Computed values

When TaCu₅ (P4/mmm) is calculated with GGA-PBEsol, the V/N is 12.5 Å3/atom.
We ran GGA-PBEsol on Ti6CoAg (I4/mmm) and found that its near-Fermi-level density of states (DOS, window half-width ≈ 0.2 eV) is 1.093 states/eV per atom.
We ran GGA-PBEsol on ScFeSb (P6₃mc) and found that its total magnetic moment per atom is 0.47 μB per atom.
We ran LAK on BiTaS₄ (C2/m) (remark: doubtful: it includes the strain energy of another functional's geometry) and found that its formation energy is -0.74 eV per atom.
When Ba2Al3InO8 (P3) (on the lattice of Ba2Al3GaO8) is calculated with HSE, the mean nearest-neighbour distance is 1.904 Å and the average distance from the In site to its 4 nearest neighbors is 2.004 Å.
When Li₄Bi₂Al₂Se₃S₅ (P1) (lattice fixed to that of Li₄Tl₂Al₂Se₃S₅) is calculated with ωB97X, the calculated minimum direct band gap is 6.581 eV.
We ran r²SCAN on HfTi₂Zn₂Al₂ (C2/m) (+2.25% equibiaxial strain in (001)) and found that its V/N is 16.8 Å3/atom.
When LuSc2ZnN (P4/mmm) is calculated with mBEEF, the V/N is 18.0 Å3/atom.
We ran r²SCAN on K₂TaAlO₆ (Fm3̄m) (-3% strain applied along the [001] axis) and found that its V/N is 11.7 Å3/atom.
We ran GGA-PBEsol on Pt₂AgAuGa₄ (Pm) (+2% biaxial strain parallel to (010), zero out-of-plane strain) and found that its near-Fermi-level density of states (DOS, window half-width ≈ 0.2 eV) is 0.269 states/eV per atom and its avg. in-plane stress (+ = tension) is 5.181 GPa.
When K₂TeO₂F₄ (I4/m) is calculated with r²SCAN (remark: doubtful), the directional harmonic mean hole mass ⟨1/mh*⟩⁻¹ is 8.009 m0.
When FeRhNi4 (Amm2) (+2% biaxial strain in the (001) plane, other dimensions held) is calculated with r²SCAN, the near-Fermi-level density of states (DOS, window half-width ≈ 0.2 eV) is 0.786 states/eV per atom, the spin polarization near the Fermi level is -68.79 % and the maximum local spin moment is 3.154 μB.
When Fe₂PtAl₃ (P4/mmm) is calculated with DFT-LDA, the total magnetic moment per atom is 0.08 μB per atom.
We ran HSEsol on boron monoselenide (BSe) (Fmm2) and found that its absorption edge at α = 10 μm⁻¹ is 4.184 eV, its R(589 nm) is 20.29 %, its real refractive index (589 nm) is 2.639, its k (589 nm) is 0.000, its real refractive index (193 nm) is 4.274 and its k (193 nm) is 2.384.
We ran rev-vdW-DF2 on Hf₃Br₂Cl₄ (P3m1) (-1.5% equibiaxial strain in (0001)) and found that its directional harmonic mean hole mass ⟨1/mh*⟩⁻¹ is 0.542 m0, its E(ε) − E(0) is 5.769 meV/atom and its avg. in-plane stress (+ = tension) is -2.659 GPa.
We ran PET-OMat-S (machine-learned potential) on Eu₂CuAu₃Sn₄ (C222) and found that its formation energy is -0.47 eV per atom.